Simulation summary

Formula & Space group & Case & Functional & Remark & Result \\
\hline
reaction Al(CH3CH(CH2)CH3)2(hfac)* → Al(CH3CH(CH2)CH3)2* + hfac* on Al/Cu-terminated η2-CuAl(001) (axes b < c < a) & - & hfac: hexafluoroacetylacetonate & harmonic transition-state theory on RPBE//rev-vdW-DF2 & only an estimate, as no saddle converged & log10 of the rate constant of the forward reaction in s⁻¹ at 200 °C 0.1; log10 of the rate constant of the forward reaction in s⁻¹ at 300 °C 2.5; log10 of the rate constant of the forward reaction in s⁻¹ at 400 °C 4.2; log10 of the reverse rate constant in s⁻¹ at 300 °C, per site at unit coverages 5.2; log10 of the reaction probability per gas-surface collision at 300 °C -13.2 \\
β-Si3N4 & P63/m & interstitial Rh, charge +1, spin 1, about S6 symmetry, nucleus: N with 3 Si at 1.76 Å and 1 Rh at 2.46 Å, 2.46 Å from the atom with the most spin, mean of 6 alike & DD-PBE0 on HSE06 geometries & - & ¹⁴N isotropic hyperfine coupling constant 7.02 MHz; dipolar hyperfine coupling T of ¹⁴N (A∥ = A$_{iso}$ + 2T) 1.83 MHz; ¹⁴N quadrupole coupling constant e²qQ/h -1.41 MHz; spin density integrated over the atom's Voronoi cell 0.059 electrons \\
Si0.5Ge0.5(100)-(2×1), with one Cl on each dimer atom & - & etch step (*Ge)SiCl3 + Cl(g) → *Ge• + SiCl4(g) (Cl• breaking the last Si-Ge back bond, from the Si side; once the site has reacted with 2 Cl2), at a site where one Si atom starts bonded to Cl at 2.07, Cl at 2.07, Cl at 2.09, Cl at 2.68, Ge at 2.55 Å, 1.22 nm² cell & HSE06-D3(BJ)//r2SCAN+rVV10 & not checked against measurements; includes the strain of a crowded layer; one random arrangement of the alloy; without the halogen atom's spin-orbit coupling & E$_{ads}$ before reaction (negative = bound) -0.31 eV \\
amorphous indium gallium zinc oxide with an atomic ratio of In:Ga:Zn = 1:3:2 & - & Ga atom (bonded to 4 O at 1.87 to 1.92 Å), defect-free quenched configuration #8 & r²SCAN & such values missed their lab check; a learned potential made the glass & C_Q(⁷¹Ga) 40.1 MHz; quadrupolar asymmetry 0.36 \\